crystal, symmetry, case, method, "defect level E(+1/0) − E_v, hydrostatic strain with ΔV/V₀ = -1.5% [eV]", "defect level E(+1/0) − E_v, hydrostatic strain with ΔV/V₀ = +1.5% [eV]", "(+1/0) transition level above the valence band maximum under -2% biaxial (001) in-plane strain, for the lowest-energy orientation [eV]", "(+1/0) transition level above the valence band maximum under +2% biaxial (001) in-plane strain, for the lowest-energy orientation [eV]", ε(+1/0) − E_VBM for the lowest-energy orientation under [110] uniaxial stress at -1% strain [eV]
diamond cubic Si, Fd-3m, "Ir on Si's site, in its lowest form at each charge", HSE06 hybrid DFT, 0.607, 0.614, 0.401, 0.372, 0.507